Simulation summary

Compound & System & Theory & Remark & Minimum log10 ratio of the uptake rate on Cu(111) to that on SiO$_{2}$ at 150 °C & Minimum log10 ratio of the uptake rate on Cu(111) to that on SiO$_{2}$ at 250 °C & Upper end of the range of log10(rate on Cu(111) / rate on SiO$_{2}$) for uptake at 150 °C & Upper end of the range of log10(rate on Cu(111) / rate on SiO$_{2}$) for uptake at 250 °C \\
\hline
Cu(111) (clean) vs. a-SiO$_{2}$ (4.1 OH nm⁻²) & initial uptake of tetraisopropoxohafnium after the inhibitor aniline (100 Pa; a full layer wherever it stays), precursor at 10 Pa & transition-state theory on r2SCAN+rVV10 (no better than guessing on published processes) & this method missed its lab check on sticking probabilities; first steps on ideal surfaces, not a film's selectivity; one patch of a glass that a learned potential made; the limits are for a further step that takes 1 s or no time; the slab has a lower form; this approach missed its lab check on selectivity; uptake on Cu(111) is rough & -30.9 & -26.5 & -25.9 & -22.5 \\